First-principles data

Compound, Space group, Case, Theory, Remark, Electron work function [eV], expt.
trigonal NbAlN2(11-20), P-3m1, 7.2 Å slab, PBEsol, -, 3.57, -
WMo, Cmmm, "(010) surface, 6.7 Å film", PBEsol, -, 4.87, -
orthorhombic ordered Hf0.8Zr0.2N(010), Immm, 4.5 Å slab, PBEsol, -, 2.90, -
monoclinic Cr2VTe4(001), C2/m, 12.3 Å slab, PBE, -, 4.76, -
Nb4C3, R3m, "(11-20) surface, 6.2 Å film", PBEsol, -, 3.79, -
orthorhombic SRO(001), Pnma, 8.3 Å slab, PBE+rVV10L, -, 4.52, SrRuO3 (Pnma): work function 5.3 eV (approximate value)
orthorhombic FeCoB2(010), Amm2, 7.2 Å slab, PBE, -, 4.76, -
monoclinic palladium diarsenide(001), C2/c, 5.3 Å slab, PBE, -, 4.94, -
CsRb3, Fm-3m, "(110) surface, 8.0 Å film", r2SCAN, -, 2.15, -
W2MoSi6, C222, "(001) surface, 13.2 Å film", PBE, -, 4.24, -
monoclinic PdNiGeSi(001), P2_1/m, 12.0 Å slab, PBE, -, 4.59, -
monoclinic ordered Hf0.5Zr0.5SeTe, P2/m, "two-dimensional (2D) nanosheet, layer count 1", r2SCAN+D3(BJ), -, 5.00, -
monoclinic NbSnSeS3, Pm, "two-dimensional (2D) nanosheet, layer count 1", PBE+D3(BJ), -, 5.49, -
orthorhombic CaMg(100), Cmmm, 7.8 Å slab, PBE, -, 2.99, -
tetragonal RuCuAl4(100), P4/nmm, 6.2 Å slab, WC, -, 4.21, -
Pd, Fm-3m, "(001) surface, 9.7 Å film", PBEsol, -, 5.21, "Pd (Fm-3m): work function 5.22 eV (polycrystal, photoelectric effect)"
antifluorite diiridium phosphide(111), -, 12.9 Å slab, PBE, -, 4.96, -
TaSn2S5Se, -, "V_Se^0 center in a sheet, simulation box of 36 atoms", PBEsol, -, 5.62, -
tantalum, -, "(001) surface slab, thickness: approx. 10 Å", optB86b-vdW, -, 4.03, -
1T-platinum diselenide, -, "two-dimensional (2D) nanosheet, 4-layer-thick film", LDA, -, 5.15, -
ordered Ba0.8Sr0.2, -, "(100) surface slab, around 11 Å thick, {210} surface in the parent cubic setting", MS2, -, 2.32, -
orthorhombic WGeSi(001), Cmcm, 9.2 Å slab, r2SCAN, -, 4.39, -
C54 titanium digermanide(100), Fddd, 6.2 Å slab, PBEsol, -, 4.08, -
ilmenite-type MnNiO3, R-3, "(0001) surface, 4.6 Å film", PBEsol, not the ground state; doubtful, 5.30, -